Computed values

| compound | space group | theory | remark | mass per unit volume [g/cm^3] | measured |
|---|---|---|---|---|---|
| Ti2OF5 | P3221 | r2SCAN+U | - | 3.05 | - |
| RbH2PO4 | I-42d | r2SCAN | - | 2.91 | density = 2.805 g/cm³ (single crystal) |
| CoSn3(PO4)4 | Pm | r2SCAN+U | - | 4.31 | - |
| ZrRuPdIn | F-43m | r2SCAN | elastically unstable | 9.93 | - |